Calculated properties

According to DFT (r2SCAN), orthorhombic ordered W₀.₅Mo₀.₅N [Pmm2] (-0.75% strain applied along the [100] axis) has a longest Mo–neighbour distance in the first coordination sphere of 2.238 Å and an average transverse strain of 0.180 %. According to DFT (PBEsol), orthorhombic MoTi₃CN₃ [Amm2] (-2% biaxial strain parallel to (001)) has a longest Mo–neighbour distance in the first coordination sphere of 2.284 Å and a strain perpendicular to the (001) plane of 1.161 %. At the DFT (PBE) level, monoclinic Al₄NbMo [P2] (at p = 10 GPa) shows a longest Mo–neighbour distance in the first coordination sphere of 3.092 Å and a ΔV/V of -6.515 %. According to DFT (r2SCAN), WMoO6 [Imma] (at 2 GPa) has a longest Mo–neighbour distance in the first coordination sphere of 1.892 Å and a ΔV/V of -1.486 %. According to DFT (PBEsol), monoclinic ordered W₀.₅Mo₀.₅GeSi [C2/m] (-1.5% biaxial strain parallel to (010)) has a longest Mo–neighbour distance in the first coordination sphere of 2.649 Å and a strain perpendicular to the (010) plane of 0.846 %. At the DFT (PBE) level, monoclinic ordered TiW₀.₅Mo₀.₅Si₂ [Pm] (+1% biaxial strain parallel to (001)) shows a longest Mo–neighbour distance in the first coordination sphere of 2.628 Å and a strain perpendicular to the (001) plane of -0.904 %. According to DFT (PBE), orthorhombic Mo₄V [Fmmm] has a longest Mo–neighbour distance in the first coordination sphere of 3.157 Å. According to DFT (PBEsol), W2MoO9 [Cmmm] (+0.8% biaxial strain in the (001) plane) has a longest Mo–neighbour distance in the first coordination sphere of 1.910 Å and a strain perpendicular to the (001) plane of -0.089 %.